Computed values

a-HfO2 functionalized with OH at 6.7 groups/nm², Cl atom (in C3H7Cl2Si; bonded to Si; one of 2 alike) of reacted Si(nPr)Cl3 (split into C3H7Cl2Si (on O) and Cl (on Hf)), surface concentration Γ = 0.84 nm⁻² by r²SCAN+rVV10 (remark: one small patch, and a learned potential made the glass; other products may be lower) => internuclear distance of the chlorine-silicon bond 2.10 Å, perpendicular height above the outermost heavy atom of the adsorbate-free substrate 1.9 Å